When Sb_Bi in Cu2BiO4 in No. 15 (1 in 4) is calculated with DFT (PBEsol) (remark: doubtful: it relaxed to a cell whose proportions differ from the given one's by over 8%), the substitution energy is 0.02 eV.

When C_P in Al4PAsSb2 in No. 38 (1 in 4) is calculated with DFT (PBEsol), the substitution energy is 2.35 eV.

When NaBaBO3 in No. 12 is calculated with SevenNet-l3i5 (machine-learned potential), the formation energy is -2.52 eV per atom.

When the Ca2Zn3(100) surface in No. 127 (14.1 Å film) is calculated with DFT (r2SCAN) (remark: doubtful), the density of states within about 0.2 eV of the Fermi level is 0.591 states/eV per atom.

When V_Sn[0] in Au3InSnBi in No. 146 (24-atom cell) is calculated with DFT (PBEsol), the density of states within about 0.4 eV of the Fermi level is 0.398 states/eV per atom.

When a neutral H vacancy in RbGaPH in P3m1 (36-atom cell) is calculated with DFT (r2SCAN), the net spin moment of the cell is 1 μB and the largest spin moment on one atom is 0.157 μB.

When the (11-20) surface of Sc4Pt2AgZn in R-3m (4.7 Å film) is calculated with HISS, the work function is 3.62 eV.

We ran DFT (r2SCAN) on Hf3Zr2N4 in C2/m and found that its shortest distance between two atoms is 2.215 Å.